First-principles data

- AlB4P4Sb (space group Imm2): r²SCAN (remark: without LO-TO splitting) top optical phonon 737 cm-1